Simulation summary

H interstitial in amorphous In-Ge-O (In:Ge = 5:1), S5 (155-atom structural model) | r2SCAN meta-GGA (remark: a learned potential made the glass; not checked against measurements) | E_mean over all O sites − E_min (lowest found), charge state +1 0.85 eV | site-to-site energy standard deviation over all O sites, charge +1 0.41 eV
amorphous indium tin zinc oxide (In:Sn:Zn = 1:1:1 in atomic ratio) with interstitial hydrogen, S6 (150-atom structural model) | r2SCAN meta-GGA (remark: a learned potential made the glass; not checked against measurements) | E_mean over all O sites − E_min (lowest found), charge state +1 0.87 eV | site-to-site energy standard deviation over all O sites, charge +1 0.40 eV